| compound | space group | case | theory | remark | substitution energy [eV] |
|---|---|---|---|---|---|
| In3GaAs4 | P-43m | Pb substituting for Ga, 1 in 4 | GGA-PBEsol | doubtful: it includes the strain energy of another functional's geometry | 1.23 |
| SnTiS₃Se | P3m1 | Sb incorporated on the Se sublattice (Sb_Se), 1 in 4 | PBE+D3(BJ) | doubtful | 1.69 |
| chalcopyrite GaCuS₂ | - | Pb incorporated on the Cu sublattice (Pb_Cu), 1 in 8 | GGA-PBE | doubtful: it includes the strain energy of another functional's geometry | 2.36 |
| NiCrAs | P6̄2m | Ga incorporated on the As sublattice (Ga_As) (next to 3 Cr and 6 Ni), 1 in 9 | MACE-MPA-0 (machine-learned potential) | - | 0.29 |
| Zr₂SrBaO₆ | I4̄2m | Hf incorporated on the Zr sublattice (Hf_Zr), 1 in 8 | GGA-PBEsol | - | -0.23 |
| diamond (C) | - | B substitutional (B_C), 1 in 32 | SevenNet-l3i5 (machine-learned potential) | - | 1.03 |
| MgCdSi2As4 | I-4 | Sn substituting for As, 1 in 20 | PET-MAD-S 1.6 (machine-learned potential) | - | 1.72 |
| WMo2Si6 | C222 | Ga substituting for Si (next to 4 Mo, 5 Si and 1 W), 1 in 24 | GGA-PBE | doubtful: it includes the strain energy of another functional's geometry | 0.16 |
| RhCuAl4 | I422 | Mn substituting for Cu, 1 in 4 | GGA-PBE | doubtful: it includes the strain energy of another functional's geometry | 0.38 |
| cubic GaP | - | Si incorporated on the Ga sublattice (Si_Ga), 1 in 16 | PET-OMat-S (machine-learned potential) | - | 0.69 |
| cubic BaSnO3 | Pm-3m | Tl substituting for Ba, 1 in 8 | PET-OMat-S (machine-learned potential) | - | 5.92 |
| γ-InSe | - | Sn incorporated on the In sublattice (Sn_In) (site 1 of 2), 1 in 14 | GGA-PBEsol | doubtful: it includes the strain energy of another functional's geometry | 1.12 |
| CrTi₃N₄ | P4/mmm | C incorporated on the N sublattice (C_N) (next to 6 Ti), 1 in 16 | GGA-PBEsol | - | 1.92 |
| TaNbN | P31m | As substituting for N (site 1 of 2), 1 in 9 | MACE-MPA-0 (machine-learned potential) | - | 4.22 |
| TaHfSe₄ | P3̄m1 | As incorporated on the Se sublattice (As_Se) (next to 3 Hf), 1 in 16 | LDA | doubtful: it includes the strain energy of another functional's geometry | 1.66 |
| ordered Ge₀.₇₅Si₀.₂₅ | R3m | Al incorporated on the Si sublattice (Al_Si), 1 in 7 | PET-OMat-S (machine-learned potential) | - | 0.13 |